compound & space group & system & method & density of states within about 0.4 eV of the Fermi energy [states/eV per atom] & spin polarization near E$_{F}$ [%] & total magnetic moment per cell [μ_B] & highest spin magnetic moment among all atomic sites [μ_B] \\
\hline
Heusler MnCo2Si & Fm-3m & Sb substituting for Si, 1 in 8 & PBEsol & 0.403 & 46.22 & 41 & 3.025 \\